Simulation summary

## beryllium (Be) (space group P6$_{3}$/mmc), in shear on (10-10) along [-12-10], other stresses relaxed
r2SCAN results
strain perpendicular to the slip plane at a shear strain of 1.4%: 0.0 %
strain perpendicular to the slip plane at a shear strain of 3.5%: 0.2 %
strain perpendicular to the slip plane at a shear strain of 7%: 0.7 %
strain perpendicular to the slip plane at a shear strain of 10.5%: 1.6 %
strain perpendicular to the slip plane at a shear strain of 12.2%: 2.1 %
strain perpendicular to the slip plane at a shear strain of 14%: 2.6 %

## tungsten diselenide (WSe$_{2}$) (space group P6$_{3}$/mmc), 2H polytype, in shear on (0001) along [1-100], other stresses relaxed
r²SCAN+rVV10 results
strain perpendicular to the slip plane at a shear strain of 6.1%: 0.8 %
strain perpendicular to the slip plane at a shear strain of 7%: 1.0 %
strain perpendicular to the slip plane at a shear strain of 10.5%: 1.1 %

## boron nitride (BN) (space group P6$_{3}$/mmc), layered hexagonal structure, in shear on (10-10) along [-12-10], other stresses relaxed
r²SCAN+rVV10 results
remark: past the first instability in r2SCAN+rVV10
strain perpendicular to the slip plane at a shear strain of 3.5%: 0.1 %
strain perpendicular to the slip plane at a shear strain of 7%: 0.3 %
strain perpendicular to the slip plane at a shear strain of 10.5%: 0.6 %
strain perpendicular to the slip plane at a shear strain of 14%: 1.1 %
strain perpendicular to the slip plane at a shear strain of 17.5%: 1.6 %
strain perpendicular to the slip plane at a shear strain of 21%: 2.3 %

## platinum (Pt) (space group Fm$\bar{3}$m), in shear on (110) along [1-10], other stresses relaxed
r2SCAN results
remark: a lower, probably false magnetic state was set aside; past the first instability in r2SCAN
strain perpendicular to the slip plane at a shear strain of 21%: -3.6 %
strain perpendicular to the slip plane at a shear strain of 22.8%: -4.1 %
strain perpendicular to the slip plane at a shear strain of 24.5%: -4.6 %

## SiO2 (space group P41212), α-cristobalite structure, in shear on (010) along [100], other stresses relaxed
r2SCAN results
strain perpendicular to the slip plane at a shear strain of 42%: -9.1 %
strain perpendicular to the slip plane at a shear strain of 45.5%: -10.2 %
strain perpendicular to the slip plane at a shear strain of 49%: -11.3 %
strain perpendicular to the slip plane at a shear strain of 52.5%: -12.4 %

## platinum cobalt oxide (PtCoO$_{2}$) (space group R$\bar{3}$m), delafossite structure, in shear on (0001) along [0-110], other stresses relaxed
r2SCAN results
remark: run without spin, though a magnetic state lies lower at the highest stress
strain perpendicular to the slip plane at a shear strain of 21%: -1.1 %
strain perpendicular to the slip plane at a shear strain of 24.5%: -1.3 %
strain perpendicular to the slip plane at a shear strain of 28%: -1.4 %
strain perpendicular to the slip plane at a shear strain of 31.5%: -1.2 %
strain perpendicular to the slip plane at a shear strain of 35%: -0.5 %
strain perpendicular to the slip plane at a shear strain of 38.5%: 1.3 %

## TiB2 (space group P6/mmm), AlB2-type structure, in shear on (0001) along [2-1-10], other stresses relaxed
r2SCAN results
strain perpendicular to the slip plane at a shear strain of 1.4%: 0.0 %
strain perpendicular to the slip plane at a shear strain of 3.5%: 0.1 %
strain perpendicular to the slip plane at a shear strain of 7%: 0.6 %
strain perpendicular to the slip plane at a shear strain of 10.5%: 1.3 %
strain perpendicular to the slip plane at a shear strain of 14%: 2.4 %
strain perpendicular to the slip plane at a shear strain of 17.5%: 3.6 %

## niobium mononitride (NbN) (space group Fm$\bar{3}$m), in biaxial tension in (111), equal strains in the plane, free along its normal
r2SCAN results
remark: in r2SCAN the structure is unstable, or nearly so, even before it's strained
ε$_{zz}$ at ε$_{xx}$ = ε$_{yy}$ = 12%: -13.1 %
ε$_{zz}$ at ε$_{xx}$ = ε$_{yy}$ = 12.9%: -14.5 %
ε$_{zz}$ at ε$_{xx}$ = ε$_{yy}$ = 14%: -16.4 %
ε$_{zz}$ at ε$_{xx}$ = ε$_{yy}$ = 16%: -23.9 %

## InP (space group F-43m), ordered alloy with Sb on 1 of 8 P sites, neutral In8P7Sb cell of symmetry F-43m, in shear on (111) along [11-2], other stresses relaxed
r2SCAN results
strain perpendicular to the slip plane at a shear strain of 1.4%: 0.0 %
strain perpendicular to the slip plane at a shear strain of 3.5%: 0.0 %
strain perpendicular to the slip plane at a shear strain of 7%: 0.0 %
strain perpendicular to the slip plane at a shear strain of 10.5%: 0.0 %
strain perpendicular to the slip plane at a shear strain of 14%: -0.1 %
strain perpendicular to the slip plane at a shear strain of 17.5%: -0.2 %

## trimolybdenum silicide (Mo$_{3}$Si) (space group Pm$\bar{3}$n), Cr3Si-type structure, in shear on (001) along [010], other stresses relaxed
r2SCAN results
strain perpendicular to the slip plane at a shear strain of 1.4%: 0.0 %
strain perpendicular to the slip plane at a shear strain of 3.5%: 0.0 %
strain perpendicular to the slip plane at a shear strain of 7%: 0.2 %
strain perpendicular to the slip plane at a shear strain of 10.5%: 0.4 %
strain perpendicular to the slip plane at a shear strain of 14%: 0.8 %
strain perpendicular to the slip plane at a shear strain of 17.5%: 1.2 %

## Sn$_{5}$Cu$_{6}$ (space group C2/c), η′-phase structure, axes b < c < a, β = 98°, in shear on (100) along [010], other stresses relaxed
r2SCAN results
strain perpendicular to the slip plane at a shear strain of 1.4%: 0.0 %
strain perpendicular to the slip plane at a shear strain of 3.5%: 0.0 %
strain perpendicular to the slip plane at a shear strain of 7%: 0.1 %
strain perpendicular to the slip plane at a shear strain of 10.5%: 0.5 %
strain perpendicular to the slip plane at a shear strain of 14%: 0.9 %
strain perpendicular to the slip plane at a shear strain of 17.5%: 1.6 %

## stannic oxide (SnO$_{2}$) (space group P4$_{2}$/mnm), rutile-type structure, in shear on (001) along [010], other stresses relaxed
r2SCAN results
strain perpendicular to the slip plane at a shear strain of 21%: -1.1 %
strain perpendicular to the slip plane at a shear strain of 24.5%: -1.6 %
strain perpendicular to the slip plane at a shear strain of 28%: -2.2 %
strain perpendicular to the slip plane at a shear strain of 31.5%: -2.9 %
strain perpendicular to the slip plane at a shear strain of 35%: -3.9 %
strain perpendicular to the slip plane at a shear strain of 35.9%: -4.4 %

## ZnCu (space group Pm$\bar{3}$m), in shear on (110) along [1-11], other stresses relaxed
r2SCAN results
strain perpendicular to the slip plane at a shear strain of 7%: 0.8 %